Simulation summary

compound & symmetry & case & theory & remark & result \\
\hline
Ru$_3$RhPt$_2$ & No. 156 & - & GGA-PBEsol & - & density of states within about 0.2 eV of the Fermi energy 1.091 states/eV per atom; shear modulus (VRH average) 111.8 GPa; Hill-averaged Young's modulus 299.6 GPa; C$_{11}$ 547.0 GPa; C$_{12}$ 208.1 GPa; C$_{13}$ 194.3 GPa \\
SrPtIn & - & (001) film, about 14 Å thick (on the ordered crystal's own axes), with Au for the outermost Pt & HSE & - & density of states within about 0.2 eV of the Fermi energy 0.471 states/eV per atom \\
Hf3TiTe8 & R-3m & sheet, 2 layers & HSE06+D3(BJ) & doubtful & density of states within about 0.2 eV of the Fermi energy 0.130 states/eV per atom \\
MgGeSb$_2$ & No. 156 & (11-20) facet, 6.6 Å slab & r²SCAN & - & density of states within about 0.2 eV of the Fermi energy 0.779 states/eV per atom \\